First-principles data

* Al-doped ferroelectric HfO<sub>2</sub> (Pca21, 6.25% cation substitution, 1.56% of O sites vacant for charge compensation) with dopants filling adjacent (001) cation planes one after another, unstrained Hf<sub>30</sub>Al<sub>2</sub>O<sub>63</sub> supercell: HSE06 on r²SCAN+rVV10 geometries (remark: not checked against measurements) calculated electronic band gap (counting any defect levels) 5.86 eV
* non-polar orthorhombic (Pbcn) HfO2 with Ba on 3.12% of the cation sites and compensating vacancies on 1.56% of the O sites, stress-free, one quasi-random Hf31BaO63 cell: r²SCAN (remark: not checked against measurements) calculated electronic band gap (counting any defect levels) 4.53 eV
* Y-doped m-HfO<sub>2</sub> (space group P21/c), 6.25 cat.% Y, with 1.56% compensating and 1.56% uncompensated vacancies on the O sites, cell and ions relaxed to zero stress, single Hf<sub>30</sub>Y<sub>2</sub>O<sub>62</sub> SQS cell: HSE06 on r²SCAN+rVV10 geometries (remark: not checked against measurements) calculated electronic band gap (counting any defect levels) 2.38 eV
* B-substituted anatase TiO<sub>2</sub> with 2 B on the Ti sublattice and 1 vacancy on the O sublattice per 12 f.u., most favorable arrangement found, P1 symmetry, no external stress: HSE06 on r²SCAN+rVV10 geometries (remark: not checked against measurements) calculated electronic band gap 4.02 eV